| crystal | case | theory | remark | Bader charge on the reacting Zr atom in the transition state [e] | Bader charge on the reacting H atom in the transition state [e] |
|---|---|---|---|---|---|
| β-Si3N4(0001) with 6.0 NH2 and 6.0 NH per nm² | reaction N-Zr(NH2)(NMe2)2* + NH3 → N-Zr(NH2)2(NMe2)* + HNMe2 (co-reactant's ligand exchange; following N-H* + Zr(NMe2)4 → N-Zr(NMe2)3* + HNMe2 and then N-Zr(NMe2)3* + NH3 → N-Zr(NH2)(NMe2)2* + HNMe2; the grafted Zr is bonded to one NH and one NH2 of the surface), 1.50 nm² cell | r²SCAN+rVV10 | charges from the smooth valence density | 2.44 | 0.49 |